Calculated properties

Formula	System	Theory	Remark	Result
hydroxylated (101) face of α-cristobalite (SiO<sub>2</sub>) bearing 4.9 Q³ silanols per nm²	etch step (*O)3SiCl + HF(g) → (*O)3SiF + HCl(g) (HF replacing Cl), 1.63 nm² slab model	rev-vdW-DF2//r²SCAN+rVV10	not checked against measurements	E<sub>ads</sub> of the reactant (negative if bound) -0.65 eV; ΔE (separated reactants → separated products) -0.46 eV; energy of reaction from infinitely separated reactants to surface-bound products prior to desorption -0.77 eV; desorption energy of the gas-phase product 0.31 eV
(2×1)-reconstructed Si(100) carrying one H on every dimer atom	etch step (*O)(*Si)(*SiH)SiF + HF(g) → (*O)(*Si)SiF2 + *SiH2 (HF breaking the Si-Si dimer bond; O inserted in one of its back bonds), A = 1.18 nm² per surface cell	RPBE//r²SCAN+rVV10	not checked against measurements	reactant adsorption energy before reaction (negative means binding) -0.06 eV; energy of the product relative to the separated reactants -1.31 eV